First-principles data

When Sb2I3Cl3 (R3) is calculated with r²SCAN+rVV10, the total magnetic moment per atom is 0.0 Bohr magnetons per atom.
We ran optB86b-vdW on LaBa2P2 (P-3m1, trigonal) and found that its total magnetic moment per atom is 0.0 Bohr magnetons per atom.
We ran r²SCAN+rVV10 on Hf2RbAsS3 (Cm, monoclinic) and found that its total magnetic moment per atom is 0.0 Bohr magnetons per atom.
We ran r²SCAN+U on wurtzite manganese(II) oxide and found that its total magnetic moment per atom is 0.0 Bohr magnetons per atom.
We ran DFT-PBEsol on Al2ZnCu2 (P-3m1, trigonal) and found that its total magnetic moment per atom is 0.0 Bohr magnetons per atom.
When Cu4KRbSi2 (P-6m2, hexagonal) is calculated with DFT (r2SCAN), the total magnetic moment per atom is 0.0 Bohr magnetons per atom.
When Zr2TaCN2 (P-3m1) is calculated with DFT (r2SCAN), the total magnetic moment per atom is 0.0 Bohr magnetons per atom.
When RhSbAs (P21/c, monoclinic) is calculated with r²SCAN+rVV10, the total magnetic moment per atom is 0.0 Bohr magnetons per atom.
We ran rev-vdW-DF2 on Bi2Po2Te (P-3m1, trigonal) and found that its total magnetic moment per atom is 0.0 Bohr magnetons per atom.
We ran hybrid DFT (HSE06) on Hg2Sr2SeS3 (Pm, monoclinic) and found that its total magnetic moment per atom is 0.0 Bohr magnetons per atom.
We ran r²SCAN+rVV10 on Ba2AsCl (I41/amd, tetragonal) and found that its total magnetic moment per atom is 0.0 Bohr magnetons per atom.
We ran r²SCAN+rVV10 on fcc lead and found that its total magnetic moment per atom is 0.0 Bohr magnetons per atom.